KIn2F7 [#65]
functional: PBEsol
remark: doubtful
hole mass (harmonic mean over directions): 3.983 m_e

CsK2Nb3O9 [#156]
functional: r²SCAN
remark: doubtful
hole mass (harmonic mean over directions): 1.809 m_e

MgSc2HfO6 [R-3]
functional: r2SCAN+D3(BJ)-ATM
hole mass (harmonic mean over directions): 2.823 m_e

AgInSe2O8 [#12]
functional: r²SCAN
remark: doubtful
hole mass (harmonic mean over directions): 3.971 m_e